Computed values

crystal, symmetry, case, theory, remark, hole eff. mass (directional harmonic avg.) [m_0], expt.
rosiaite-type CaSb2O6, -, -, GLLB-SC, -, 4.555, -
3C-SiC, F-43m, -, PBE+D3(BJ), -, 0.505, hole mass = 0.45 m_e (3C)
wurtzite ZnSe, -, at 1 GPa, mBJ, -, 0.445, "ZnSe (phase not stated) at ambient pressure: hole mass = 0.6 m_e (300 K, zincblende and wurtzite not distinguished)"
wurtzite BP, -, -, DFT (PBE), -, 0.365, -
Sc2GaN3, I4/mmm, -, DFT (PBEsol), -, 0.342, -
wurtzite BN, -, "+1.6% biaxial strain in the (11-20) plane, other dimensions held", PBE+D2, -, 0.691, -
SrGaSiH, P3m1, -, DFT (PBEsol), doubtful: the gap is so narrow that the bands may be inverted, 0.517, -
ordered AlP0.5Sb0.5, "P3m1, no. 156", at 2 GPa, DFT (PBE), -, 0.270, -
2H-ScCuO2, P63/mmc, -, revTPSS, doubtful, 2.057, -
otavite (CdCO3), "R-3c, no. 167", -, MS2, -, 1.669, -
HfSiO4, I41/amd, at 12 GPa, GLLB-SC, doubtful, 1.971, -
tetragonal PbTiO3, -, at 10 GPa, DFT (LDA), doubtful, 0.391, -